| crystal | symmetry | system | theory | remark | result |
|---|---|---|---|---|---|
| Ni6PtO8 | Fm-3m | (100) surface, on: cation | r2SCAN+U | with the H2O split | adsorption energy of H2O at a cation site -1.30 eV; relative energy of adsorption ΔE_ad(H2O) − ΔE_ad(NH3) at a surface metal or metalloid ion 0.41 eV |
| orthorhombic strontium metatantalate(010) surface | Pbcn, #60 | - | DFT (r2SCAN) | with the H2O split | adsorption energy of H2O at a cation site -1.80 eV; relative energy of adsorption ΔE_ad(H2O) − ΔE_ad(NH3) at a surface metal or metalloid ion -0.53 eV |
| trigonal NiAs2O6(10-12) surface | P-31m, #162 | on: cation | r2SCAN+U | - | adsorption energy of H2O at a cation site -1.26 eV; adsorption energy of NH3 at a cation site -1.62 eV; relative energy of adsorption ΔE_ad(H2O) − ΔE_ad(NH3) at a surface metal or metalloid ion 0.36 eV |
| monoclinic titanium tin oxide Ti7SnO16(021) surface | P21/m, #11 | on: cation | DFT (r2SCAN) | - | adsorption energy of H2O at a cation site -1.06 eV; adsorption energy of NH3 at a cation site -1.48 eV; relative energy of adsorption ΔE_ad(H2O) − ΔE_ad(NH3) at a surface metal or metalloid ion 0.42 eV |
| Ga12O17 | C2/m | (100) surface, on: cation | DFT (r2SCAN) | - | adsorption energy of H2O at a cation site -0.88 eV; adsorption energy of NH3 at a cation site -1.30 eV; relative energy of adsorption ΔE_ad(H2O) − ΔE_ad(NH3) at a surface metal or metalloid ion 0.42 eV |
| tetragonal BaLaCuO2(BO3) | P4bm, #100 | (100) surface plane, on: cation | DFT (r2SCAN) | with the H2O split | adsorption energy of H2O at a cation site -2.03 eV; relative energy of adsorption ΔE_ad(CO) − ΔE_ad(H2O) at a surface metal or metalloid ion 1.41 eV |
| SrMo2O7 | P-1 | (001) surface | DFT (r2SCAN) | - | adsorption energy of H2O at a cation site -1.10 eV; adsorption energy of NH3 at a cation site -1.40 eV; relative energy of adsorption ΔE_ad(H2O) − ΔE_ad(NH3) at a surface metal or metalloid ion 0.31 eV |
| triclinic vanadium dioxide(100) surface | P-1, #2 | on: cation | r2SCAN+U | - | adsorption energy of H2O at a cation site -0.69 eV; adsorption energy of NH3 at a cation site -0.99 eV |
| rhombohedral calcium vanadium oxide CaVO2(10-14) surface | R-3m, #166 | on: cation | r2SCAN+U | with the H2O split | adsorption energy of H2O at a cation site -1.04 eV; relative energy of adsorption ΔE_ad(CO) − ΔE_ad(H2O) at a surface metal or metalloid ion -0.12 eV |
| orthorhombic tungsten trioxide(100) surface | Pna21, #33 | on: cation | r2SCAN+U | - | adsorption energy of H2O at a cation site -0.97 eV; adsorption energy of NH3 at a cation site -1.32 eV; relative energy of adsorption ΔE_ad(H2O) − ΔE_ad(NH3) at a surface metal or metalloid ion 0.35 eV |
| β-mercuric chromate(112) surface | - | - | DFT (r2SCAN) | - | adsorption energy of H2O at a cation site -0.55 eV; adsorption energy of NH3 at a cation site -1.12 eV; relative energy of adsorption ΔE_ad(H2O) − ΔE_ad(NH3) at a surface metal or metalloid ion 0.57 eV |
| monoclinic copper molybdate(111) surface | C2/c, #15 | on: cation | r2SCAN+U | - | adsorption energy of H2O at a cation site -0.44 eV; adsorption energy of NH3 at a cation site -0.80 eV; relative energy of adsorption ΔE_ad(H2O) − ΔE_ad(NH3) at a surface metal or metalloid ion 0.36 eV |